DFT (LDA) gives orthorhombic Au3Ge in Imm2 a heat of formation of 0.0 eV/atom.
DFT (LDA) gives cubic BaPbTaNbO6 in F-43m a heat of formation of -2.9 eV/atom.